Calculated properties

crystal; space group; case; measured; functional; remark; result
Sc3Bi2; R-3m; -; -; LDA; -; enthalpy of formation -0.52 eV per atom
ZnTe; -; -; band gap 2.25 eV (cubic, 300 K); B1WC; -; calculated band-gap energy 2.09 eV
TiV2S3Se3; P3m1; -; -; rVV10; without LO-TO splitting; maximum zone-center phonon frequency (no LO-TO splitting) 366 cm^-1
rutile-type ZrO2; P4_2/mnm; +3% (001) biaxial strain, out-of-plane dimension fixed; -; r2SCAN; -; "ΔE vs. the undeformed cell 28.65 meV atom⁻¹; mean in-plane stress (negative in compression) 11.38 GPa"